Q: What does r²SCAN+U give for LiTl2MoF6 [Fm-3m]?
A: The 2p orbital population per F atom (occupied states) is 5.6 and the band center ε_2p − E_VBM of occupied F states is -4.05 eV.

Task: estimate the DFT (r2SCAN) result for FeRh3 [I4/mmm, tetragonal].
Answer: shear modulus μ 123 GPa, Young's modulus of elasticity 315 GPa, transverse contraction ratio 0.28, crystallographic density D_x 11.2 g/cm^3, bulk modulus −V(∂P/∂V) 244 GPa and universal elastic anisotropy (A_U) 0.69

Task: estimate the DFT (r2SCAN) result for YCuMo2O8 [P1, triclinic].
Answer: E_f -2.32 eV per atom

Task: estimate the DFT (r2SCAN) result for Zr2ZnN [R-3m].
Answer: K_0 136 GPa

Q: What does r²SCAN+U give for K2InNpCl6 [C2/m, monoclinic]?
A: The computed minimum direct band gap is 2.71 eV and the computed SOC-corrected band gap is 2.55 eV.

Task: estimate the r²SCAN+rVV10 result for Pb3Ge5Br16 [Cm].
Answer: shortest Ge–Br bond length 2.59 angstrom and shortest Pb–Br bond length 2.91 angstrom

Task: estimate the DFT (r2SCAN) result for BaAu4In6 [P-6m2, hexagonal].
Answer: ω_p 4.65 eV, Fermi velocity v_F (rms) 7.40 ×10⁵ m/s, figure of merit ρ_0λ 18.6 ×10⁻¹⁶ Ω m², ħω_p,min 4.07 eV, ω_p,max 5.63 eV and ρλ product along the best axis 13.3 ×10⁻¹⁶ Ω m²

Q: What does DFT (r2SCAN) give for YHfRh2 [P4/mmm]?
A: The zz component of the Y electric-field-gradient tensor in its principal axis system is -5.69 ×10²¹ V/m², the quadrupole asymmetry parameter for yttrium is 0.00, the zz component of the Hf electric-field-gradient tensor in its principal axis system is 0.85 ×10²¹ V/m², the quadrupole asymmetry parameter for hafnium is 0.00, the unsigned quadrupole coupling constant (QCC) of Hf is 69.3 MHz and the maximum hafnium nuclear quadrupole resonance (NQR) frequency is 14.8 MHz.

Q: What does DFT (r2SCAN) give for Sc2Ir2Ga3Ge [Cm, monoclinic]?
A: The C11 is 230 GPa, the C12 is 99.9 GPa, the C13 is 88.8 GPa, the C22 is 224 GPa, the C23 is 137 GPa and the C33 is 150 GPa.

Q: What does r²SCAN+rVV10 shifted to the HSE06 gap give for Pb2SBr2 [Cmcm, orthorhombic]?
A: The long-wavelength refractive index is 2.52, the ion-clamped dielectric constant is 6.33, the optical constant n at 589 nm is 2.72, the long-wavelength birefringence is 0.054, the birefringence at 589 nm is 0.034 and the lowest photon energy with direct absorption coefficient α_dir ≥ 1 μm⁻¹ is 2.81 eV.

Q: What does r²SCAN+rVV10 give for La3SbS6 [Cmc2_1, orthorhombic]?
A: The c-axis hole mass m_h,c is 1.9 m0, the hole effective mass along [010] is 5.0 m0 and the hole effective mass along a is 5.7 m0.

Q: What does DFT (r2SCAN) give for CsCl-type YbRu (remark: metallic, and in good metals electrons carry most of the heat)?
A: The K/μ is 2.45, the speed of longitudinal sound waves is 3.84 km/s, the shear sound velocity is 1.98 km/s, the mean sound velocity v_m is 2.21 km/s, the Debye characteristic temperature is 249 K and the κ_ph,min is 0.62 W/m-K.

Q: What does r²SCAN+rVV10 give for ordered Sr0.5Ca0.5AuBi [P-3m1, trigonal]?
A: The 5d orbital population per Au atom (occupied states) is 9.8, the occupied Au 5d band center relative to the Fermi level is -5.05 eV, the 6s orbital population per Bi atom (occupied states) is 1.8, the occupied Bi 6s band center relative to the Fermi level is -11.63 eV, the 6p orbital population per Bi atom (occupied states) is 4.3 and the occupied Bi 6p band center relative to the Fermi level is -2.98 eV.

Task: estimate the DFT (r2SCAN) result for MoMn2PtN [P4/mmm, tetragonal].
Answer: Fermi-level DOS projected onto Mo 4d orbitals (per eV per Mo atom) 1.61, Fermi-level DOS projected onto Mn 3d orbitals (per eV per Mn atom) 0.46, Fermi-level DOS projected onto Pt 5d orbitals (per eV per Pt atom) 0.54 and Fermi-level DOS projected onto N 2p orbitals (per eV per N atom) 0.11

Task: estimate the DFT (r2SCAN) result for RuPtAl2 [Fm-3m, cubic].
Answer: σ_abs/V for a small spherical nanoparticle in water at λ = 400–700 nm 18 μm²/μm³ and σ_abs/V for a small spherical nanoparticle in water at λ = 700–1350 nm 6.7 μm²/μm³

Q: What does r²SCAN+U give for FeGeO3 [C2/c, monoclinic]?
A: The density of states effective mass for electrons is 0.37 m0, the N_c at room temperature is 5.7e+18 cm⁻³, the energy separation to the next conduction band of the same spin is 1.54 eV, the hole DOS mass m_dh is 25 m0, the valence band effective density of states N_v at room temperature is 3.1e+21 cm⁻³ and the E(VB) − E(VB−1) in the spin channel of the valence-band maximum is 0.00 eV.

Task: estimate the r²SCAN+U result for Sr3CrSb2O9 [P-3m1].
Answer: ω_p 1.94 eV, Fermi velocity v_F (rms) 5.08 ×10⁵ m/s, figure of merit ρ_0λ 68.9 ×10⁻¹⁶ Ω m², ħω_p,min 1.89 eV, ω_p,max 1.96 eV and ρλ product along the best axis 62.0 ×10⁻¹⁶ Ω m²

Q: What does DFT (r2SCAN) give for Mg4MnNb3N8 [R-3m]?
A: The Fermi-level DOS projected onto Mn 3d orbitals (per eV per Mn atom) is 0.91, the Fermi-level DOS projected onto Nb 4d orbitals (per eV per Nb atom) is 0.84 and the Fermi-level DOS projected onto N 2p orbitals (per eV per N atom) is 0.22.

Q: What does DFT (r2SCAN) give for AgAl5S8 [F-43m, cubic]?
A: The ΔE(VB1–VB2) is 0.00 eV.

Q: What does DFT (r2SCAN) give for WMo3Te2Se6 [P3m1]?
A: The r2SCAN band gap before spin-orbit correction is 0.62 eV.

Task: estimate the r²SCAN shifted to the HSE06 gap result for SrCu2GeS4 [Pmn2_1, orthorhombic].
Answer: refractive index at 589 nm for light polarized along a 2.67, refractive index along the b axis at 589 nm 2.64 and real part of the refractive index for E ∥ c at 589 nm 2.73

Q: What does DFT (r2SCAN) give for ScZr4Co5 [P4/mmm]?
A: The shortest Zr–Co bond length is 2.72 angstrom and the shortest Sc–Co bond length is 2.80 angstrom.

Q: What does r²SCAN+U give for Ca5Y3Mn3Ti5O24 [P1]?
A: The valence band effective density of states N_v at room temperature is 1e+20 cm⁻³, the E(VB) − E(VB−1) in the spin channel of the valence-band maximum is 0.01 eV and the absolute VBM↑–VBM↓ separation is 1.91 eV.

Q: What does hybrid DFT (HSE06) give for Tl2HgSnI4 [C2/m, monoclinic]?
A: The computed band gap E_g is 1.82 eV.